Calculated properties

Q: What does PET-OMat-S (machine-learned potential) give for a NiPt2Si4(11-20) slab [R-3m, No. 166] (9.4 Å slab)?
A: The surface energy γ is 1.1 J/m².